ZrNi4Si2 (P42/mnm) by r2SCAN -> shortest Ni–Si distance 2.29 Å, shortest Zr–Si distance 2.75 Å
C14H14Cl2CuN2O2 (#2) by r²SCAN+rVV10 -> shortest H–C distance 1.08 Å, shortest C–O distance 1.22 Å, shortest N–C distance 1.33 Å, shortest N–Cu distance 1.97 Å, shortest Cu–Cl distance 2.34 Å
RbTaF6 (rubidium hexafluorotantalate) (#148) by r2SCAN -> shortest Ta–F distance 1.91 Å, shortest Rb–F distance 2.95 Å
Rb2IrH7 (#15) by r2SCAN -> shortest Ir–H distance 1.61 Å, shortest Rb–H distance 2.80 Å
low-temperature trithallium lead pentabromide by r²SCAN+rVV10 -> shortest Pb–Br distance 2.93 Å, shortest Tl–Br distance 3.19 Å
Y5ZrAg4 (#123) by r2SCAN -> shortest Y–Ag distance 3.12 Å, shortest Y–Zr distance 3.38 Å
SrZn2Ga3 (P6/mmm) by r2SCAN -> shortest Zn–Ga distance 2.65 Å, shortest Sr–Zn distance 3.30 Å
C8H12Cl3N5Os (#15) by r²SCAN+rVV10 -> shortest N–H distance 1.02 Å, shortest C–H distance 1.08 Å, shortest C–N distance 1.34 Å, shortest Os–N distance 1.63 Å, shortest H–Cl distance 2.28 Å, shortest Os–Cl distance 2.36 Å
K2CeCuF8 (#2) by r2SCAN -> shortest Cu–F distance 1.84 Å, shortest Ce–F distance 2.13 Å, shortest K–F distance 2.56 Å
HfTaNb2C4 (#10) by r2SCAN -> shortest Nb–C distance 2.24 Å, shortest Ta–C distance 2.24 Å, shortest Hf–C distance 2.27 Å
AgPbSbS3 (#14) by r2SCAN -> shortest Sb–S distance 2.46 Å, shortest Ag–S distance 2.59 Å, shortest Pb–S distance 2.87 Å
Li2AgVSe4 (#82) by r2SCAN -> shortest V–Se distance 2.28 Å, shortest Li–Se distance 2.55 Å, shortest Ag–Se distance 2.63 Å
Zr3Pd4Ge2Si2 (Immm) by r2SCAN -> shortest Pd–Ge distance 2.48 Å, shortest Pd–Si distance 2.48 Å, shortest Zr–Si distance 2.84 Å, shortest Zr–Ge distance 2.89 Å
La3Ru3Ga (#63) by r2SCAN -> shortest Ru–Ga distance 2.57 Å, distance between nearest ruthenium atoms 2.75 Å, shortest La–Ru distance 2.83 Å
SrLa2Pd2 (#127) by r2SCAN -> distance between nearest palladium atoms 2.99 Å, shortest La–Pd distance 3.16 Å, shortest Sr–Pd distance 3.23 Å
V2CrIr9 (#123) by r2SCAN -> shortest V–Ir distance 2.67 Å, shortest Cr–Ir distance 2.69 Å, distance between nearest iridium atoms 2.69 Å